| Compound | Space group | System | Method | Remark | Result |
|---|---|---|---|---|---|
| anatase TiO$_{2}$ | - | Gd$_{Ti}$ | DFT-r2SCAN | this charge state isn't settled | nearest-neighbour Gd–O distance, charge state +3 2.08 Å; gadolinium displacement from the lattice site in the +3 charge state 0.64 Å; nearest-neighbour Gd–O distance, charge state +2 2.11 Å; gadolinium displacement from the lattice site in the +2 charge state 0.18 Å; nearest-neighbour Gd–O distance, charge state +1 2.12 Å; gadolinium displacement from the lattice site in the +1 charge state 0.18 Å |
| pristine Cu(111) | - | tetrakis(dimethylamido)hafnium adsorbed on a full inhibitor layer of 1-octanethiol (bound by OctSH → C8H17S* + ½ H2; 6.1 per nm²), at a gas pressure of 10 Pa, in a 1.48 nm² simulation cell | transition-state theory on rev-vdW-DF2//r²SCAN+rVV10 | not checked against measurements; with estimated vibrations | base-10 logarithm of the equilibrium fractional coverage of the intact adsorbate at 250 °C, without reactions -11.7 |
| HfCl$_{4}$ on 1 ML OH-capped Si(111) (one OH atop each top Si) | - | molecularly adsorbed at 0.87 per nm² | rev-vdW-DF2//r²SCAN+rVV10 | not checked against measurements; an idealized termination | adsorbate binding energy E$_{b}$ (more negative = stronger binding) -0.95 eV |
| P42/nmc tetragonal HfO$_{2}$, Be on 3.12% of cation sites, compensating O vacancies on 1.56% of O sites | - | zero external stress, random alloy modelled by one Hf$_{31}$BeO$_{63}$ SQS | DFT-PBEsol | the same calculation in r2SCAN+rVV10 missed its lab check; the tetragonal cell is distorted, and is tetragonal only on average | relative energy (polar Pca2_1 phase = 0) 27.7 meV per formula unit |
| GaN | - | As$_{Ga}$, q = +2, defect density 1×10²⁰ cm⁻³, without phonon-carrier scattering | r²SCAN + T-matrix and Boltzmann transport | this method missed its lab check on dopants that give free carriers; the defect's scattering is probably a little low | defect contribution to the mean phonon scattering rate at 1 THz 0.0073 ns⁻¹; defect contribution to the mean phonon scattering rate at 1.5 THz 0.042 ns⁻¹; defect contribution to the mean phonon scattering rate at 2 THz 0.15 ns⁻¹; defect contribution to the mean phonon scattering rate at 3 THz 1.2 ns⁻¹; defect contribution to the mean phonon scattering rate at 4 THz 7.1 ns⁻¹; defect contribution to the mean phonon scattering rate at 6 THz 34 ns⁻¹ |
| low-k organosilicate glass (SiCOH) with a 2:3 CH3:Si ratio (Si$_{27}$C$_{18}$O$_{45}$H$_{54}$ supercell) | - | one triplet O2 molecule, guest in the most stable position of one cell, its centre 2.67 Å from the nearest atom of the empty glass, nearest guest–host pair O–H at 2.61 Å | PBE0-D3(BJ) on r²SCAN+rVV10 geometries | not checked against measurements; the glass is a bond-switching model; the search can miss sites where the gas takes an electron or reacts | incorporation energy E$_{inc}$ (free-gas reference, negative means bound) -0.18 eV |
| polar orthorhombic (Pca2_1) HfO$_{2}$, Ce on 6.25% of cation sites, dopants filling adjacent cation planes in turn, planes normal to the polar phase's c axis | - | variable-cell relaxation to zero stress, Hf$_{30}$Ce$_{2}$O$_{64}$ supercell | r²SCAN+rVV10 | - | a-axis length 5.252 Å; b-axis length 5.048 Å; c 5.071 Å |
| bare Ru(0001) | - | Cl atom (in Cl3Hf; bonded to Hf) of the adsorbed product of the step HfCl4 → HfCl3* + Cl*, coverage 0.99 per nm² | RPBE ΔSCF on r²SCAN+rVV10 geometries | its lab check passed, but had no case like this; the product may have lower forms | Cl 2p3/2 core-level binding energy relative to E$_{F}$ (calibrated against one experimental peak) 198.75 eV |
| Rh(Me-amd)(CO)$_{2}$/O$_{2}$ process for thermal Rh ALD on Rh(111) | - | doses: 10 Pa for 2 s then 100 Pa for 10 s, with 5 s purges, Me-amd: N,N'-dimethylacetamidinate | a mean-field microkinetic model on optB88-vdW//rev-vdW-DF2 (worse than guessing on published processes) | this model missed its lab check; the model has no sink for the precursor's carbon, so any that stays limits growth; no sign that the precursor is stable | upper temperature limit of the ALD window (scanned from 50 to 400 °C) 300 °C |
| isolated neutral Cr–Cs diatomic system | - | lowest electronic state obtained, classical binary collision, repulsive part of the potential only, chromium on cesium at rest, incident energy in the lab frame | scalar-relativistic r²SCAN | not checked against measurements | cross-section for nuclear stopping at an energy of 139 eV 262 eV Å²; cross-section for nuclear stopping at an energy of 417 eV 482 eV Å²; cross-section for nuclear stopping at an energy of 1391 eV 843 eV Å²; cross-section for nuclear stopping at an energy of 4174 eV 1320 eV Å² |
| a-Si$_{3}$N$_{4}$ with an areal density of 4.3 per nm² for NH$_{2}$ and 4.3 per nm² for NH | - | (cyclopentadienyl)tris(dimethylamido)hafnium adsorbed on a full inhibitor layer of acetic acid (bound by AcOH + NH2* → C2H3O2* + NH3; 4.3 per nm²), at a gas pressure of 10 Pa, in a 1.16 nm² simulation cell | transition-state theory on rev-vdW-DF2//r²SCAN+rVV10 | not checked against measurements; one patch of a glass that a learned potential made; the slab has a lower form; with estimated vibrations | base-10 logarithm of the equilibrium fractional coverage of the intact adsorbate at 250 °C, without reactions -8.7 |
| amorphous In-Ga-Zn oxide (In:Ga:Zn = 5:1:3) | - | In atom (bonded to 5 O; to 6 O without the defect; 2.42 Å from the defect) at an O vacancy (charge 0; the missing O was bonded to 2 In and 2 Zn; nearest metals Zn at 1.7 Å, Zn at 1.8 Å, In at 2.4 Å, In at 2.7 Å and Zn at 2.7 Å) | DFT-r2SCAN | not checked against measurements; a learned potential made the glass; with the core hole its sign may differ | initial-state chemical shift of the In 1s binding energy from its mean in the defect-free film 0.09 eV; initial-state In 1s core-level binding energy shift relative to the same atom in the defect-free structure 0.29 eV |
| bulk wurtzite Al0.67Sc0.33N | - | ordered alloy with zigzag chains of the rarer cation, at -2% biaxial strain in its (0001) plane | r²SCAN+rVV10 | not checked against measurements | spontaneous polarization normal to (0001) (counted from the layered hexagonal structure) 119.6 μC/cm² |
| gas-phase dissociative ionization e⁻ + RuCpMe → RuMe⁺ + Cp + 2 e⁻ | - | - | PBE0-D3(BJ)//ωB97X-D3(BJ) | not checked against measurements; a ground state's spin is unsure | thermodynamic energy threshold E$_{thr}$ at 0 K 11.19 eV |
| Pnma Rh2Si(010) with one adsorbed F atom per cell | - | slab supercell with a 80 Å² surface area per side | LAK + Boltzmann transport | the same calculation in r2SCAN missed its lab check on pure metals; a wider cell would probably scatter more | non-specularity 1 − p of electron scattering (0 if specular) 0.655; excess resistivity × film thickness per surface, thick-film limit, mean over current directions 15.69 μΩ cm nm; (ρ$_{film}$ − ρ$_{0}$)·t/2 for a thick film with two identical surfaces, j ∥ [100] 21.02 μΩ cm nm; (ρ$_{film}$ − ρ$_{0}$)·t/2 for a thick film with two identical surfaces, j ∥ [001] 10.35 μΩ cm nm; defect cross-section for diffuse scattering 15.7 Å²; increase in ρt over the clean surface, normalized to 1 defect per nm² 3.76 μΩ cm nm |
| a-InZnO (In:Zn = 2:1) | - | O atom (bonded to 3 In and 1 Zn; 3.61 Å from the defect) at interstitial H (charge -1; as a hydroxyl; nearest metals Zn at 2.2 Å, In at 2.6 Å, Zn at 2.9 Å, In at 3.1 Å and In at 3.1 Å) | HSE06 on r²SCAN geometries | such values missed their lab check; a learned potential made the glass; the structure isn't a minimum in HSE06; it may ionize in a larger cell; metals trap two of the electrons, and in HSE06 such forms are almost never as stable as charge +1; includes a lasting rearrangement of the glass | nuclear quadrupole coupling constant C_Q of ¹⁷O 1.50 MHz |
| HCl-treated bixbyite Y$_{2}$O$_{3}$(111) (bare before treatment, 4.6 HCl/nm² adsorbed) | - | reaction HCl(g) → HCl(surface, split or whole), surface unit cell of 1.94 nm² | (RPA+rSE)@PBEsol//r²SCAN+rVV10 | not checked against measurements; a rebuilt layer, which a real surface needn't reach; rSE may overbind here | mean reaction energy between zero coverage and this coverage -2.43 eV |
| (0001) slab in vacuum with 4 cation layers cleaved from bulk wurtzite ZnO (space group P6_3mc) | - | 2×2 cell, with 1 × (O²⁻ added on the positive face and O²⁻ taken off on the negative face) per 36 Å² cell | r²SCAN+rVV10 | not checked against measurements; rough, as the bare film leaves this phase | reaction energy per pair of charges placed on the surfaces, relative to the clean slab (negative if favourable) 1.650 eV |
| the aqueous equilibrium [TaOCl(OH)3(H2O)]⁻ + Cl⁻ + H⁺ ⇌ [TaCl2(OH)4]⁻ + H2O | - | - | LC-ωPBE-D3(BJ)/SMD//B3LYP-D4 with no outer waters and a literature proton hydration energy | not checked against measurements, and ωB97M-V/SMD's mean absolute error on binding constants is 8.1 log units | log K at 25 °C 10.3 |
| rutile SnO$_{2}$ | P4$_{2}$/mnm | Fe$_{Sn}$, charge -1, spin 5/2, about D2h symmetry, nucleus: Sn with 6 O at 2.04 to 2.09 Å, 3.16 Å from the atom with the most spin, mean of 2 alike | PBEsol on HSE06 geometries | - | spin-up minus spin-down electron count in the atom's Voronoi cell 0.006 electrons |
| non-crystalline HfO$_{2}$ with 6.7 surface OH groups per square nanometer | - | reaction O-H* + GeH4 → O-GeH3* + H2, 1.19 nm² surface unit cell | optB88-vdW//r²SCAN+rVV10 | not checked against measurements; one patch of a glass that a learned potential made | adsorbed-product state energy with respect to the isolated reactants -0.07 eV; reaction energy to the fully separated products, referenced to the separated reactants 0.03 eV; energy required to desorb the gaseous product 0.10 eV |
| gaseous MoCp2(OMe)⁺ | - | cation of: bis(cyclopentadienyl)(methoxo)molybdenum | ωB97M-V//ωB97X-D3(BJ) | - | spin degeneracy of the electronic ground state 1 |
| polar orthorhombic (Pca21) HfO2 with Y on 6.25% of the cation sites and Ta on 6.25% of the cation sites | - | stress-free, one quasi-random Hf28Y2Ta2O64 cell, single domain, axis 1 the long one and 3 along the polarization as counted from fluorite | r²SCAN+rVV10 | not checked against measurements | piezoelectric stress constant e33 -1.43 C/m2; piezoelectric stress constant e31 -1.63 C/m2; piezoelectric stress constant e32 -1.46 C/m2; piezoelectric stress constant e15 -0.23 C/m2; piezoelectric stress constant e24 0.67 C/m2 |
| β-Ga$_{2}$O$_{3}$ (C2/m) with substitutional Ge_Ga at a concentration of 1.6×10²¹ cm⁻³ (4.17% of Ga sites) | - | neutral dopants periodically arranged on C$_{s}$ sites with 4-fold oxygen coordination, undoped lattice constants from r2SCAN, SOC omitted | HSE06 on r²SCAN geometries | not checked against measurements; another form is close in energy, and other methods may prefer it | number of free electrons per dopant atom 1 |
| gas-phase dissociative electron attachment e⁻ + AsH2(OtBu) → AsH2⁻ + OtBu | - | - | PBE0-D3(BJ)//ωB97X-D3(BJ) | not checked against measurements | thermodynamic energy threshold E$_{thr}$ at 0 K 1.50 eV |
| La-doped t-ZrO$_{2}$ (P42/nmc) with 6.25% cation substitution, 1.56% charge-compensating and 1.56% uncompensated O vacancies per O site | - | zero external stress, random alloy modelled by one Zr$_{30}$La$_{2}$O$_{62}$ SQS | r²SCAN+rVV10 | - | mass density ρ 6.079 g/cm^3; effective IR-active phonon frequency 206 cm⁻¹ |
| the gas-phase dissociative ionization e⁻ + GaMe(NEt2) → GaMe⁺ + NEt2 + 2 e⁻ | - | - | B2GP-PLYP-D3(BJ)//ωB97X-D3(BJ) | not checked against measurements | thermodynamic energy threshold E$_{thr}$ at 0 K 9.37 eV |
| gaseous IrCl2(NH2) | - | name: amidodichloroiridium | ωB97M-V//ωB97X-D3(BJ) | - | Ir 5d contribution to the orbital from which the electron is removed in vertical ionisation 69 %; Cl 3p contribution to the orbital from which the electron is removed in vertical ionisation 30 %; r$_{rms}$ (ionized orbital, vertical ionization) 1.6 Å |
| V_O with added H near the a-Al$_{2}$O$_{3}$/a-InGa$_{3}$Zn$_{2}$O$_{8}$ interface | - | 1.1 angstroms inside the InGa$_{3}$Zn$_{2}$O$_{8}$ (amorphous) from interface 1 | DFT-r2SCAN | one site in one model; one charge is only metastable; the passivant doesn't stay bonded at the defect; includes a wider rearrangement of the stack; an unsure charge correction; the same calculation in HSE06 missed its lab check | +3/+2 CTL referenced to the VBM of amorphous InGa$_{3}$Zn$_{2}$O$_{8}$ 3.11 eV |
| O-vacancy defect near the interface of an amorphous HfO$_{2}$ film on amorphous In$_{2}$O$_{3}$ | - | 3-coordinated site (all Hf) in a-HfO$_{2}$, 4.2 Å away from interface 2, E$_{F}$ at the top of the a-In$_{2}$O$_{3}$ valence band, μ set by molecular O$_{2}$ | HISS | one site in one model; a lower structure may be missing; not checked against measurements | formation energy of the defect with charge q = +2 -1.31 eV |
| splitting of surface-bound Mo(NH)Cl$_{3}$ into surface-bound Mo(NH)Cl$_{2}$ and one chlorine adatom on the (001) face of beta-Mo$_{2}$N terminated by molybdenum and nitrogen | - | - | rev-vdW-DF2 | the program warned about an electronic state | Mo-Cl bond length in the transition state (breaking bond) 3.35 Å; imaginary frequency of the transition state (magnitude, rigid slab) 79 cm⁻¹; net Bader charge of the adsorbate at the transition state -1.40 e; zero-point vibrational energy correction to the forward reaction barrier -0.02 eV |
| amorphous 10:1:1 indium-gallium-zinc oxide | - | In atom (bonded to 5 O at 2.06 to 2.41 Å), melt-quench model no. 2, without defects | LAK on r²SCAN geometries | such values missed their lab check, which had only other elements; a learned potential made the glass | ¹¹⁵In quadrupole coupling C_Q (eQV_zz/h) 170 MHz |